DFT results

Q: What does DFT-r2SCAN give for Ru3ZrY2 [Cmmm]?
A: The electric field gradient V_zz at Zr is 0.90 ×10²¹ V/m², the η_Q(Zr) is 0.13, the absolute value of eQV_zz/h at the zirconium nucleus is 3.85 MHz and the highest pure quadrupole resonance frequency of zirconium is 1.15 MHz.

Task: estimate the DFT-r2SCAN result for Ru2La7Ge2 [Imm2].
Answer: electric field gradient V_zz at Ge 3.78 ×10²¹ V/m², η_Q(Ge) 0.70, absolute value of eQV_zz/h at the germanium nucleus 17.9 MHz and highest pure quadrupole resonance frequency of germanium 2.86 MHz

Task: estimate the DFT-r2SCAN result for PtRhV2H [P4/mmm].
Answer: electric field gradient V_zz at V 1.54 ×10²¹ V/m², η_Q(V) 0.28, absolute value of eQV_zz/h at the vanadium nucleus 1.93 MHz, highest pure quadrupole resonance frequency of vanadium 0.411 MHz, electric field gradient V_zz at Rh 3.03 ×10²¹ V/m² and η_Q(Rh) 0.00

Task: estimate the DFT-r2SCAN result for Cu10Zn2Sb4S13 [I-42m].
Answer: electric field gradient V_zz at Zn 9.61 ×10²¹ V/m², η_Q(Zn) 0.33, absolute value of eQV_zz/h at the zinc nucleus 28.4 MHz, highest pure quadrupole resonance frequency of zinc 8.33 MHz, electric field gradient V_zz at Sb -26.1 ×10²¹ V/m² and η_Q(Sb) 0.37

Task: estimate the DFT-r2SCAN result for LaScPt2Cu [I-4m2].
Answer: electric field gradient V_zz at La 8.60 ×10²¹ V/m², η_Q(La) 0.00, absolute value of eQV_zz/h at the lanthanum nucleus 42.9 MHz, highest pure quadrupole resonance frequency of lanthanum 9.18 MHz, electric field gradient V_zz at Sc 0.77 ×10²¹ V/m² and η_Q(Sc) 0.00

Q: What does r2SCAN+rVV10 give for K2Cu2PaTe4 [C2/m]?
A: The electric field gradient V_zz at K is -0.62 ×10²¹ V/m², the η_Q(K) is 0.18, the absolute value of eQV_zz/h at the potassium nucleus is 0.897 MHz, the highest pure quadrupole resonance frequency of potassium is 0.451 MHz, the electric field gradient V_zz at Cu is 1.51 ×10²¹ V/m² and the η_Q(Cu) is 0.55.

Task: estimate the DFT-r2SCAN result for Au5Cr [Amm2].
Answer: electric field gradient V_zz at Cr -1.32 ×10²¹ V/m², η_Q(Cr) 0.91, absolute value of eQV_zz/h at the chromium nucleus 4.77 MHz and highest pure quadrupole resonance frequency of chromium 2.70 MHz

Q: What does DFT-r2SCAN give for AlPtScSi [Cmc21]?
A: The electric field gradient V_zz at Sc is -2.75 ×10²¹ V/m², the η_Q(Sc) is 0.90, the absolute value of eQV_zz/h at the scandium nucleus is 14.6 MHz, the highest pure quadrupole resonance frequency of scandium is 2.86 MHz, the electric field gradient V_zz at Al is 1.49 ×10²¹ V/m² and the η_Q(Al) is 0.25.

Q: What does r2SCAN+rVV10 give for GaInCl3 [P21/c]?
A: The electric field gradient V_zz at In is 3.20 ×10²¹ V/m², the η_Q(In) is 0.69, the absolute value of eQV_zz/h at the indium nucleus is 59.7 MHz, the highest pure quadrupole resonance frequency of indium is 9.56 MHz, the electric field gradient V_zz at Ga is -9.71 ×10²¹ V/m² and the η_Q(Ga) is 0.16.

Task: estimate the r2SCAN+rVV10 result for TaPbKSe4 [P21/m].
Answer: electric field gradient V_zz at Ta -7.24 ×10²¹ V/m², η_Q(Ta) 0.71, absolute value of eQV_zz/h at the tantalum nucleus 555 MHz and highest pure quadrupole resonance frequency of tantalum 113 MHz

Q: What does DFT-r2SCAN give for AlYbLiCl6 [P-31c]?
A: The electric field gradient V_zz at Li is 0.008 ×10²¹ V/m², the η_Q(Li) is 0.00, the absolute value of eQV_zz/h at the lithium nucleus is 0.0074 MHz, the highest pure quadrupole resonance frequency of lithium is 0.0037 MHz, the electric field gradient V_zz at Yb is -3.14 ×10²¹ V/m² and the η_Q(Yb) is 0.00.

Q: What does DFT-r2SCAN give for MnNa2Se3 [C2/m]?
A: The electric field gradient V_zz at Mn is 0.70 ×10²¹ V/m², the η_Q(Mn) is 0.69, the absolute value of eQV_zz/h at the manganese nucleus is 5.60 MHz and the highest pure quadrupole resonance frequency of manganese is 1.56 MHz.